DFT results

We ran HSE06 on r2SCAN geometries on an O atom (bonded to 1 In, 1 Ga and 2 Zn; to 1 In and 2 Ga without the defect; 2.90 Å from the defect) at interstitial H (charge -1; as a hydroxyl; nearest metals Zn at 2.4 Å, Ga at 2.5 Å, In at 2.5 Å, In at 2.8 Å and Ga at 3.2 Å) in amorphous InGaZnO4 of low density (5.53 g/cm³) (remark: such values missed their lab check; a learned potential made the glass; metals trap two of the electrons, and in HSE06 such forms are almost never as stable as charge +1; includes a lasting rearrangement of the glass; the sign means little, as η is near 1) and found that its quadrupole coupling C_Q of ¹⁷O is -2.33 MHz.